crystal & symmetry & system & method & work function [eV] \\
\hline
Pd$_{2}$Te$_{3}$ & P-3m1 & (10-10) facet, thickness t = 7.1 Å & r2SCAN & 4.80 \\